[HSE06 + Boltzmann transport with a constant relaxation time] orthorhombic B2Mo2Ru in Pnnm, structure optimized with r2SCAN, axes chosen so that b > a > c (remark: the same calculation in r2SCAN missed its lab check on Hall coefficients for a constant mean free path; the mean Hall coefficient's sign depends on the scattering that is assumed; so anisotropic that a polycrystal's value can lie far from the mean): ordinary weak-field Hall coefficient at 295 K (negative if electron-like) (field along a) = -2.33 ×10⁻¹⁰ m³/C, ordinary weak-field Hall coefficient at 295 K (negative if electron-like) (field along b) = -0.958 ×10⁻¹⁰ m³/C, ordinary weak-field Hall coefficient at 295 K (negative if electron-like) (field along c) = -0.201 ×10⁻¹⁰ m³/C, ordinary weak-field Hall coefficient at 295 K (negative if electron-like) (averaged over directions) = -1.16 ×10⁻¹⁰ m³/C
[RPBE + Boltzmann transport with electron-phonon scattering] hcp cadmium in P6_3/mmc (remark: the same calculation in r2SCAN missed its lab check on Hall coefficients for a constant mean free path; the phonons aren't converged): ordinary weak-field Hall coefficient at 295 K (negative if electron-like) (field along a) = 1.18 ×10⁻¹⁰ m³/C, ordinary weak-field Hall coefficient at 295 K (negative if electron-like) (field along c) = 0.819 ×10⁻¹⁰ m³/C, ordinary weak-field Hall coefficient at 295 K (negative if electron-like) (averaged over directions) = 1.06 ×10⁻¹⁰ m³/C, phonon-limited Hall mobility at 295 K (from the means over directions) = 5.7 cm²/(V s)
[HSE06 + Boltzmann transport with a constant relaxation time] orthorhombic GePtSc in Pnma, r²SCAN meta-GGA geometry, axes labelled c, a, b from longest to shortest (remark: the same calculation in r2SCAN missed its lab check on Hall coefficients for a constant mean free path; so anisotropic that a polycrystal's value can lie far from the mean): ordinary weak-field Hall coefficient at 295 K (negative if electron-like) (field along a) = 7.06 ×10⁻¹⁰ m³/C, ordinary weak-field Hall coefficient at 295 K (negative if electron-like) (field along b) = 2.43 ×10⁻¹⁰ m³/C, ordinary weak-field Hall coefficient at 295 K (negative if electron-like) (field along c) = 2.31 ×10⁻¹⁰ m³/C, ordinary weak-field Hall coefficient at 295 K (negative if electron-like) (averaged over directions) = 3.93 ×10⁻¹⁰ m³/C
[LAK + Boltzmann transport with a constant mean free path] tetragonal AlCuPt2 in P4/mmm, r2SCAN-optimized geometry (remark: the same calculation in r2SCAN missed its lab check): ordinary weak-field Hall coefficient at 295 K (negative if electron-like) (field along a) = 3.41 ×10⁻¹⁰ m³/C, ordinary weak-field Hall coefficient at 295 K (negative if electron-like) (field along c) = 9.26 ×10⁻¹⁰ m³/C, ordinary weak-field Hall coefficient at 295 K (negative if electron-like) (averaged over directions) = 5.36 ×10⁻¹⁰ m³/C
[r2SCAN + Boltzmann transport with a constant relaxation time] SrMgIn3 in I-4m2, r2SCAN structure (remark: this method missed its lab check on Hall coefficients for a constant mean free path; so anisotropic that a polycrystal's value can lie far from the mean): ordinary weak-field Hall coefficient at 295 K (negative if electron-like) (field along a) = 0.788 ×10⁻¹⁰ m³/C, ordinary weak-field Hall coefficient at 295 K (negative if electron-like) (field along c) = -0.465 ×10⁻¹⁰ m³/C, ordinary weak-field Hall coefficient at 295 K (negative if electron-like) (averaged over directions) = 0.370 ×10⁻¹⁰ m³/C
[r2SCAN + Boltzmann transport with a constant mean free path] ZrNiBi in F-43m, r2SCAN structure (remark: this method missed its lab check): ordinary weak-field Hall coefficient at 295 K (negative if electron-like) = -2.31 ×10⁻¹⁰ m³/C
[LAK + Boltzmann transport with a constant relaxation time] NaTl-type InLi, r2SCAN-optimized geometry (remark: the same calculation in r2SCAN missed its lab check on Hall coefficients for a constant mean free path; the lattice has imaginary phonons at 295 K in one or more functionals; the mean Hall coefficient's sign depends on the scattering that is assumed): ordinary weak-field Hall coefficient at 295 K (negative if electron-like) = 38.5 ×10⁻¹⁰ m³/C
[r2SCAN + Boltzmann transport with a constant relaxation time] L12 ScIr3 in Pm-3m, r2SCAN structure (remark: this method missed its lab check on Hall coefficients for a constant mean free path): ordinary weak-field Hall coefficient at 295 K (negative if electron-like) = 1.20 ×10⁻¹⁰ m³/C